Simulation summary

Crystal  Symmetry  Case  Theory  Result  observed
LiPbCu<sub>15</sub>Zn<sub>7</sub>Sn<sub>8</sub>S<sub>32</sub>  P1, No. 1  -  r²SCANh  volumetric mass density 4.61 g/cm³; energy above the lowest-energy combination of other phases 17 meV atom⁻¹  -
KBaGaC<sub>6</sub>  P-3m1, No. 164  -  r²SCAN+rVV10  volumetric mass density 3.38 g/cm³; energy above the lowest-energy combination of other phases -1 meV atom⁻¹; E<sub>coh</sub> per atom 6.02 eV per atom; electronic DOS g(E<sub>F</sub>) 0.26 per eV per atom  -
BaAg<sub>2</sub>SnS<sub>4</sub>  I222, No. 23  -  r²SCAN+rVV10  volumetric mass density 5.04 g/cm³; energy above the lowest-energy combination of other phases -31 meV atom⁻¹; E<sub>coh</sub> per atom 3.97 eV per atom  density 5.003 g/cm³ (orthorhombic, single crystal, X-ray density)
Ba<sub>3</sub>CaLa<sub>2</sub>Fe<sub>6</sub>O<sub>16</sub>  P4mm, No. 99  -  r²SCAN+U  volumetric mass density 6.00 g/cm³; energy above the lowest-energy combination of other phases 17 meV atom⁻¹  -
AcRh  Cmcm, No. 63  -  r2SCAN  volumetric mass density 10.55 g/cm³; energy above the lowest-energy combination of other phases 51 meV atom⁻¹; E<sub>coh</sub> per atom 5.17 eV per atom; electronic DOS g(E<sub>F</sub>) 0.35 per eV per atom  -
YTi<sub>31</sub>C<sub>32</sub>  Pm-3m, No. 221  -  r2SCAN  volumetric mass density 4.93 g/cm³; energy above the lowest-energy combination of other phases 38 meV atom⁻¹; E<sub>coh</sub> per atom 7.07 eV per atom; electronic DOS g(E<sub>F</sub>) 0.12 per eV per atom  -
AlB2-type BeB<sub>2</sub>  -  -  r²SCAN+rVV10  volumetric mass density 2.38 g/cm³; E<sub>coh</sub> per atom 5.35 eV per atom; electronic DOS g(E<sub>F</sub>) 0.153 per eV per atom  BeB2 (phase not stated): density 2.42 g/cm³ (theoretical density)
Cu<sub>2</sub>Ti<sub>5</sub>O<sub>11</sub>  C2/m, No. 12  -  r²SCAN+U  volumetric mass density 3.94 g/cm³; energy above the lowest-energy combination of other phases 68 meV atom⁻¹  -
BaAl<sub>2</sub>O<sub>4</sub>  P2<sub>1</sub>2<sub>1</sub>2<sub>1</sub>, No. 19  -  r2SCAN  volumetric mass density 4.07 g/cm³; energy above the lowest-energy combination of other phases -22 meV atom⁻¹; E<sub>coh</sub> per atom 6.27 eV per atom  BaAl2O4 (P63): density 3.99 g/cm³
Pd<sub>4</sub>Pt<sub>2</sub>Au<sub>3</sub>Bi  I4/mmm, No. 139  -  r²SCAN+rVV10  volumetric mass density 16.37 g/cm³; energy above the lowest-energy combination of other phases 41 meV atom⁻¹; E<sub>coh</sub> per atom 4.51 eV per atom; electronic DOS g(E<sub>F</sub>) 0.58 per eV per atom  -
Pb3SnO8  Immm  -  r2SCAN  volumetric mass density 8.86 g/cm³; energy above the lowest-energy combination of other phases 11 meV atom⁻¹; E<sub>coh</sub> per atom 4.05 eV per atom  -
MgSi<sub>2</sub>B<sub>12</sub>  Pbcm, No. 57  -  r2SCAN  volumetric mass density 2.47 g/cm³; E<sub>coh</sub> per atom 5.77 eV per atom  -
BaTa<sub>16</sub>Re<sub>6</sub>Sb<sub>4</sub>  P4/mmm, No. 123  -  r²SCAN+rVV10  volumetric mass density 14.65 g/cm³; energy above the lowest-energy combination of other phases 94 meV atom⁻¹; E<sub>coh</sub> per atom 7.54 eV per atom; electronic DOS g(E<sub>F</sub>) 0.40 per eV per atom  -
SbTe2  C2/m  -  r²SCAN+D4  volumetric mass density 6.20 g/cm³; electronic DOS g(E<sub>F</sub>) 0.08 per eV per atom  -
TaNbAuC  R-3m, No. 166  -  r2SCAN  volumetric mass density 13.42 g/cm³; energy above the lowest-energy combination of other phases 8 meV atom⁻¹; E<sub>coh</sub> per atom 6.85 eV per atom; electronic DOS g(E<sub>F</sub>) 0.58 per eV per atom  -
Cu<sub>2</sub>S  P3<sub>1</sub>21, No. 152  no spin  r2SCAN  volumetric mass density 6.10 g/cm³; E<sub>coh</sub> per atom 3.68 eV per atom  Cu2S (chalcocite, monoclinic, P21/c): density 5.77 g/cm³ (calculated from the unit cell); Cu2S (phase not stated): cohesive energy 3.55 eV per atom (heats of formation)
AgCd<sub>2</sub>InSe<sub>4</sub>  I-42m, No. 121  -  r2SCAN  volumetric mass density 5.57 g/cm³; energy above the lowest-energy combination of other phases 1 meV atom⁻¹; E<sub>coh</sub> per atom 2.84 eV per atom  -
NaRuO3  P-31c  -  r2SCAN  volumetric mass density 4.63 g/cm³; energy above the lowest-energy combination of other phases 7 meV atom⁻¹; E<sub>coh</sub> per atom 4.58 eV per atom  -
MgTi<sub>2</sub>ON<sub>2</sub>  I4/mmm, No. 139  -  r2SCAN  volumetric mass density 4.80 g/cm³; energy above the lowest-energy combination of other phases 28 meV atom⁻¹; E<sub>coh</sub> per atom 6.17 eV per atom; electronic DOS g(E<sub>F</sub>) 0.23 per eV per atom  -
Ti<sub>3</sub>C  P-6m2, No. 187  -  PBEsol  volumetric mass density 4.65 g/cm³; energy above the lowest-energy combination of other phases 46 meV atom⁻¹; electronic DOS g(E<sub>F</sub>) 0.71 per eV per atom  -
K<sub>2</sub>ZnO<sub>2</sub>  Ibam, No. 72  -  r²SCAN+rVV10  volumetric mass density 3.56 g/cm³; energy above the lowest-energy combination of other phases -19 meV atom⁻¹; E<sub>coh</sub> per atom 3.37 eV per atom  density 3.45 g/cm³ (single crystal, X-ray density)
BaW<sub>24</sub>Al<sub>4</sub>B<sub>24</sub>As<sub>2</sub>  P-42m, No. 111  -  r2SCAN  volumetric mass density 13.08 g/cm³; E<sub>coh</sub> per atom 6.96 eV per atom; electronic DOS g(E<sub>F</sub>) 0.276 per eV per atom  -
NH4InSeS  C2  -  r²SCAN+rVV10  volumetric mass density 3.24 g/cm³; E<sub>coh</sub> per atom 3.32 eV per atom  -
TcPt<sub>4</sub>  I4/m, No. 87  -  r2SCAN  volumetric mass density 19.35 g/cm³; energy above the lowest-energy combination of other phases 26 meV atom⁻¹; E<sub>coh</sub> per atom 5.92 eV per atom; electronic DOS g(E<sub>F</sub>) 0.92 per eV per atom  -
SrWO<sub>4</sub>  Cmc2<sub>1</sub>, No. 36  -  r2SCAN  volumetric mass density 6.89 g/cm³; energy above the lowest-energy combination of other phases 99 meV atom⁻¹; E<sub>coh</sub> per atom 6.31 eV per atom  SrWO4 (tetragonal, I41/a): density 6.372 g/cm³ (X-ray)
Sr<sub>3</sub>PbTeSe<sub>3</sub>  Pm-3m, No. 221  -  r²SCAN+rVV10  volumetric mass density 5.45 g/cm³; E<sub>coh</sub> per atom 4.28 eV per atom  -
Rb<sub>4</sub>Sr<sub>4</sub>BiV<sub>3</sub>O<sub>16</sub>  P1, No. 1  -  r2SCAN  volumetric mass density 4.68 g/cm³; E<sub>coh</sub> per atom 5.14 eV per atom  -
Cs<sub>2</sub>RbPd<sub>3</sub>In<sub>5</sub>  P-3m1, No. 164  -  r²SCAN+rVV10  volumetric mass density 4.94 g/cm³; energy above the lowest-energy combination of other phases 53 meV atom⁻¹; E<sub>coh</sub> per atom 2.99 eV per atom; electronic DOS g(E<sub>F</sub>) 0.48 per eV per atom  -
BaCdSi  P4/nmm  -  optB86b-vdW  volumetric mass density 5.55 g/cm³; energy above the lowest-energy combination of other phases 55 meV atom⁻¹; electronic DOS g(E<sub>F</sub>) 0.11 per eV per atom  -
AgInSi<sub>2</sub>As<sub>4</sub>  I-4, No. 82  -  r2SCAN  volumetric mass density 5.10 g/cm³; energy above the lowest-energy combination of other phases 34 meV atom⁻¹; E<sub>coh</sub> per atom 3.39 eV per atom  -
NdY<sub>2</sub>Ta<sub>3</sub>O<sub>12</sub>  C2/c, No. 15  -  r2SCAN  volumetric mass density 7.73 g/cm³; energy above the lowest-energy combination of other phases 8 meV atom⁻¹  -
chalcopyrite CdSiAs<sub>2</sub>  I-42d, No. 122  -  r²SCAN+rVV10  volumetric mass density 5.09 g/cm³; energy above the lowest-energy combination of other phases -49 meV atom⁻¹; E<sub>coh</sub> per atom 3.26 eV per atom  density 5.12 g/cm³ (chalcopyrite, X-ray density, X-ray diffraction)